## NbCo2Al (No. 123)
PBE results
energy of formation: -0.3 eV per atom

## HfCd (P4/nmm)
MACE-MPA-0 (machine-learned potential) results
energy of formation: -0.1 eV per atom

## YAlO3 (C2/m)
PBE results
energy of formation: -3.1 eV per atom
experimental value: YAlO3 (perovskite, Pnma): formation enthalpy -1813.4 kJ/mol (298 K)

## CdHgSSe (No. 160)
PBE results
energy of formation: -0.4 eV per atom

## ZrVSiGe (No. 25)
PET-OMat-S (machine-learned potential) results
energy of formation: -0.4 eV per atom

## ThIr5 (P6/mmm)
LDA results
remark: doubtful: it includes the strain energy of another functional's geometry
energy of formation: -0.4 eV per atom

## CoSi (Pnma)
r2SCAN results
remark: doubtful: it includes the strain energy of another functional's geometry
energy of formation: -0.4 eV per atom
experimental value: CoSi (FeSi type, P213): formation enthalpy -24 kcal/mol

## MgB2ZrO6 (R-3)
PBE results
energy of formation: -2.8 eV per atom

## TiTaRuCo (No. 99)
PBEsol results
remark: doubtful: it includes the strain energy of another functional's geometry
energy of formation: -0.4 eV per atom

## Nb3MoRu4 (Pmmm)
PBEsol results
energy of formation: -0.1 eV per atom

## Mo9PtRuCu (P4mm)
LDA results
remark: doubtful: it includes the strain energy of another functional's geometry
energy of formation: 0.1 eV per atom

## Li4Au2GaPb (No. 160)
PW91 results
remark: doubtful: it includes the strain energy of another functional's geometry
energy of formation: -0.5 eV per atom

## GeBiSbS4, sheet
r2SCAN results
energy of formation: -0.2 eV per atom

## PtMoSe4 (No. 10)
r2SCAN results
remark: doubtful: it includes the strain energy of another functional's geometry
energy of formation: -0.3 eV per atom

## YPbPS (No. 123)
RPBE results
energy of formation: -1.1 eV per atom

## Pb2SiC (No. 8)
WC results
remark: doubtful: it includes the strain energy of another functional's geometry
energy of formation: 0.6 eV per atom